{"formula": "neutral loss of CO on electron ionization of gaseous FeBr(CO)₃ (products: FeBr(CO)₂⁺ + CO + 2 e⁻)", "xc": "CCSD(T)//ωB97X-D3(BJ)", "remark": "not checked against measurements; a large triples correction; a ground state's spin is unsure", "thermodynamic threshold energy at 0 K [eV]": 8.74}
{"formula": "dissociative ionization of isolated SnF(hexamethyldisilazide) by electron impact, forming SnF plus a rearranged hexamethyldisilazide cation and 2 electrons", "case": "hmds: bis(trimethylsilyl)amido", "xc": "r2SCAN-D4//ωB97X-D3(BJ)", "remark": "not checked against measurements", "thermodynamic threshold energy at 0 K [eV]": 9.18}
{"formula": "gas-phase ion-pair formation e⁻ + ScEt2(OH) → ScEt2⁺ (rearranged) + OH⁻ + e⁻", "xc": "CCSD(T)//ωB97X-D3(BJ)", "remark": "not checked against measurements", "thermodynamic threshold energy at 0 K [eV]": 9.34}
{"formula": "gas-phase dissociative ionization e⁻ + WCl5(OtBu) → WCl5⁺ + OtBu + 2 e⁻", "xc": "PBE0-D3(BJ)//ωB97X-D3(BJ)", "remark": "not checked against measurements", "thermodynamic threshold energy at 0 K [eV]": 11.48}
{"formula": "gas-phase electron-impact dissociative ionization NbF₅(AsH₃) + e⁻ → AsH₃⁺ + NbF₅ + 2e⁻", "xc": "CCSD(T)//ωB97X-D3(BJ)", "remark": "not checked against measurements", "thermodynamic threshold energy at 0 K [eV]": 10.09}
{"formula": "gas-phase dissociative ionization e⁻ + BMe3(NHMe2) → BMe3 + HNMe2⁺ + 2 e⁻", "xc": "CCSD(T)//ωB97X-D3(BJ)", "remark": "not checked against measurements", "thermodynamic threshold energy at 0 K [eV]": 9.13}
{"formula": "the gas-phase dissociative electron attachment e⁻ + NbEtF4 → NbF4 + C2H5⁻", "xc": "CCSD(T)//ωB97X-D3(BJ)", "remark": "not checked against measurements", "thermodynamic threshold energy at 0 K [eV]": 2.50}
{"formula": "gas-phase dissociative ionization e⁻ + IrCp(NCMe) → Ir(NCMe) + Cp⁺ + 2 e⁻", "case": "NCMe: acetonitrile", "xc": "PBE0-D3(BJ)//ωB97X-D3(BJ)", "remark": "not checked against measurements", "thermodynamic threshold energy at 0 K [eV]": 12.98}
{"formula": "gas-phase dissociative electron attachment e⁻ + La(NMe2)2(OH) → La(NMe2)(OH)⁻ + NMe2", "xc": "B2GP-PLYP-D3(BJ)//ωB97X-D3(BJ)", "remark": "not checked against measurements", "thermodynamic threshold energy at 0 K [eV]": 2.78}
{"formula": "the gas-phase dissociative electron attachment e⁻ + PtCl2(tmeda) → PtCl2⁻ + tmeda", "case": "tmeda: tetramethylethylenediamine", "xc": "ωB97M-V//ωB97X-D3(BJ)", "remark": "not checked against measurements", "thermodynamic threshold energy at 0 K [eV]": -0.20}
{"formula": "gas-phase dissociative ionization e⁻ + Pt(OH)(acac) → Pt(acac)⁺ + OH + 2 e⁻", "case": "acac: acetylacetonato", "xc": "PBE0-D3(BJ)//ωB97X-D3(BJ)", "remark": "not checked against measurements", "thermodynamic threshold energy at 0 K [eV]": 10.51}
{"formula": "gas-phase dissociative electron attachment e⁻ + GeMe2(NMe2) → GeMe(NMe2)⁻ + CH3", "xc": "CCSD(T)//ωB97X-D3(BJ)", "remark": "not checked against measurements", "thermodynamic threshold energy at 0 K [eV]": 1.36}
{"formula": "gas-phase dissociative electron attachment e⁻ + TiCl3(dmae) → TiCl3⁻ + dmae", "case": "dmae: 2-dimethylaminoethoxo", "xc": "B2GP-PLYP-D3(BJ)//ωB97X-D3(BJ)", "remark": "not checked against measurements", "thermodynamic threshold energy at 0 K [eV]": 2.80}
{"formula": "gas-phase dissociative electron attachment e⁻ + TaCl4(NHMe) → TaCl4⁻ + NHMe", "xc": "CCSD(T)//ωB97X-D3(BJ)", "remark": "not checked against measurements; a ground state's spin is unsure", "thermodynamic threshold energy at 0 K [eV]": 1.71}
{"formula": "electron-impact dissociative ionization of gaseous Pd(NH₂)(acac) to Pd(NH₂)⁺ and neutral acac, with 2 electrons leaving", "case": "acac: acetylacetonato", "xc": "PBE0-D3(BJ)//ωB97X-D3(BJ)", "remark": "not checked against measurements", "thermodynamic threshold energy at 0 K [eV]": 10.62}
{"formula": "gas-phase dissociative electron attachment e⁻ + Pt(MeCp)Me2(NH2) → Pt(MeCp)Me2⁻ + NH2", "xc": "B2GP-PLYP-D3(BJ)//ωB97X-D3(BJ)", "remark": "not checked against measurements", "thermodynamic threshold energy at 0 K [eV]": 0.56}
{"formula": "the gas-phase ion-pair formation e⁻ + HfF(NMe2) → HfF⁻ + NMe2⁺ (rearranged) + e⁻", "xc": "ωB97M-V//ωB97X-D3(BJ)", "remark": "not checked against measurements", "thermodynamic threshold energy at 0 K [eV]": 9.59}
{"formula": "the gas-phase dissociative ionization e⁻ + TeCl(OtBu) → TeCl⁺ + OtBu + 2 e⁻", "xc": "r2SCAN-D4//ωB97X-D3(BJ)", "remark": "not checked against measurements", "thermodynamic threshold energy at 0 K [eV]": 10.96}
{"formula": "gas-phase dissociative ionization e⁻ + Sc(SMe)3 → Sc(SMe)2⁺ + SMe + 2 e⁻", "xc": "ωB97M-V//ωB97X-D3(BJ)", "remark": "not checked against measurements", "thermodynamic threshold energy at 0 K [eV]": 9.77}